First-principles data

DFT-PBEsol predicts that the (10-11) facet of MnSn (space group P6/mmm, #191) (7.4 Å film) has a density of states within about 0.2 eV of the Fermi level of 0.784 states/eV per atom, a spin polarisation near the Fermi level of -45.31 % and a largest spin moment on one atom of 3.385 μB.
HISS predicts that the (11-20) surface of SrMg2Rh (space group R3m) (11.5 Å film) has a density of states within about 0.2 eV of the Fermi level of 0.397 states/eV per atom.
DFT-PBEsol predicts that the (110) facet of CrPd4 (space group I4/m, #87) (8.6 Å film) (remark: not the ground state) has a density of states within about 0.2 eV of the Fermi level of 1.223 states/eV per atom, a spin polarisation near the Fermi level of 61.47 % and a largest spin moment on one atom of 2.880 μB.
DFT-PBEsol gives the (10-10) surface of Pd4Cu3Al2 (space group P-3m1) (10.9 Å film) (remark: doubtful) a density of states within about 0.2 eV of the Fermi level of 0.341 states/eV per atom.
DFT (r2SCAN) predicts that As2Ba2Mn3O2 (space group I4/mmm, #139) (remark: not the ground state; doubtful: it relaxed to a cell whose proportions differ from the given one's by over 8%) has a density of states within about 0.2 eV of the Fermi level of 0.351 states/eV per atom, a spin polarisation near the Fermi level of -47.73 % and a largest spin moment on one atom of 4.359 μB.
hybrid DFT (HSE06) gives Ag7Au3 (space group C2/m, #12) a density of states within about 0.2 eV of the Fermi level of 0.237 states/eV per atom.
hybrid DFT (HSE06) predicts that the (10-10) facet of Bi2La3Se (space group P-3m1, #164) (7.8 Å film) has a density of states within about 0.2 eV of the Fermi level of 0.502 states/eV per atom.
optB88-vdW predicts that a (010) film of Rh2Sc7Se2 (about 14 Å thick (on the ordered crystal's own axes)) has a density of states within about 0.2 eV of the Fermi level of 0.973 states/eV per atom.
DFT (LDA) predicts that the (100) facet of SZr (space group P4/nmm, #129) (16.1 Å film) has a density of states within about 0.2 eV of the Fermi level of 0.555 states/eV per atom.
HISS predicts that the (001) facet of CoMnNi2Pt2 (space group P2/m, #10) (19.0 Å film) has a density of states within about 0.2 eV of the Fermi level of 0.180 states/eV per atom, a spin polarisation near the Fermi level of 2.67 % and a largest spin moment on one atom of 4.182 μB.
DFT (r2SCAN) gives the (10-10) facet of NiAs-type CoS (space group P6_3/mmc, #194) (14.3 Å film) a density of states within about 0.2 eV of the Fermi level of 0.694 states/eV per atom.
DFT-PBEsol gives the (10-11) facet of Co7Pt6 (space group R-3m, #166) (4.0 Å film) a density of states within about 0.2 eV of the Fermi level of 1.141 states/eV per atom, a spin polarisation near the Fermi level of -63.48 % and a largest spin moment on one atom of 2.026 μB.